First-principles data

| Formula | Space group | Method | Result | measured |
|---|---|---|---|---|
| AgBa3N | P63/mmc | WC | c11 31.86 GPa; c12 19.47 GPa; c13 6.62 GPa; c33 57.26 GPa; c44 -30.86 GPa; Γ-point frequency of the computational cell's topmost phonon branch 446.2 cm-1 | - |
| zinc blende GaSb | - | PBEsol | c11 78.45 GPa; c12 36.18 GPa | C11 = 88.5 GPa (ZnS type, single crystal, adiabatic), C12 = 40.33 GPa (single crystal, 293 K, ultrasonic) |